PBEsol predicts that Ba1 O8 Ta2 Ti1 (space group #164) has a conduction-band effective mass of 1.31 m₀. HSE06 gives As2 B2 Ga2 P1 Sb1 (space group #3) a conduction-band effective mass of 0.23 m₀. mBJ predicts that Al2 As2 Cs2 S1 (space group #12) (remark: doubtful) has a conduction-band effective mass of 0.36 m₀. PBEsol gives ordered Ba$_{0.5}$Sr$_{0.5}$Te (space group #160) a conduction-band effective mass of 0.47 m₀. LDA gives magnesium indium sulfide (space group #121) a conduction-band effective mass of 0.18 m₀. vdW-DF3-opt1 predicts that Cd1 Pb1 S3 Sn1 (space group #156) (remark: doubtful) has a conduction-band effective mass of 0.25 m₀. LDA predicts that Al2 O6 Ti1 Zn1 (space group #146) (remark: doubtful) has a conduction-band effective mass of 2.79 m₀. r²SCAN+rVV10+SOC predicts that Cs2HgClBr3 (space group Immm) has a conduction-band effective mass of 0.53 m₀. TASK predicts that K2TlInO4 (space group P2/m) has a conduction-band effective mass of 0.45 m₀. LMBJ gives ordered BaSe$_{0.2}$S$_{0.6}$Te$_{0.2}$ (space group #8) (remark: doubtful) a conduction-band effective mass of 0.51 m₀. WC gives TaIrGe (space group F-43m) a conduction-band effective mass of 0.26 m₀. optB88-vdW gives Sc2S2Se (space group Immm) (remark: doubtful) a conduction-band effective mass of 0.47 m₀. PBEsol gives ordered Ba$_{0.5}$Sr$_{1.5}$BiInS$_{5}$ (space group #8) a conduction-band effective mass of 0.27 m₀. HSE06 predicts that Cu1 Hg1 Na1 S1 Se3 Si1 (space group #1) has a conduction-band effective mass of 0.17 m₀. HSE06 gives yttrium niobate (space group #216) a conduction-band effective mass of 0.74 m₀. PBEsol gives P1 S1 Se2 Tl1 (space group #71) a conduction-band effective mass of 0.70 m₀. r2SCAN gives Cs1 Li2 P1 (space group #166) a conduction-band effective mass of 0.30 m₀. HSE06 gives La2 Mo1 O6 Y1 (space group #1) (remark: not the ground state; doubtful) a conduction-band effective mass of 2.28 m₀. MGGAC predicts that ordered HfPtGe$_{0.5}$Sn$_{0.5}$ (space group #160) has a conduction-band effective mass of 0.79 m₀. LDA predicts that CdZn5SSe5 (space group Pm) has a conduction-band effective mass of 0.08 m₀. r2SCAN predicts that Ga1 In2 N4 Y1 (space group #156) has a conduction-band effective mass of 0.14 m₀. EV93 predicts that B1 Ba1 S4 Y1 (space group #12) has a conduction-band effective mass of 0.75 m₀. rVV10 predicts that Cl1 I2 Y1 (space group #12) has a conduction-band effective mass of 1.19 m₀. TASK predicts that Ag1 I4 Rb3 (space group #65) has a conduction-band effective mass of 0.58 m₀. HLE17 gives CaZrO3 (space group R-3c) a conduction-band effective mass of 0.91 m₀. r²SCAN+D3(BJ) gives CaIn2TiO6 (space group R3) a conduction-band effective mass of 0.46 m₀. HISS predicts that Be2 Cd2 Mg1 Te5 (space group #119) has a conduction-band effective mass of 0.23 m₀. LDA gives ordered Ga$_{0.25}$Al$_{0.75}$As$_{0.75}$Sb$_{0.25}$ (space group #160) a conduction-band effective mass of 0.11 m₀. LDA gives Be1 Br4 Cu2 (space group #121) a conduction-band effective mass of 0.25 m₀. OFR2 predicts that Al1 Be1 Ga1 Se1 Te3 (space group #1) (remark: doubtful) has a conduction-band effective mass of 0.38 m₀. TASK predicts that LiCdSeCl (space group R3m) has a conduction-band effective mass of 0.26 m₀. PBEsol gives As1 Br2 Sb1 Sr4 (space group #10) (remark: doubtful) a conduction-band effective mass of 0.28 m₀.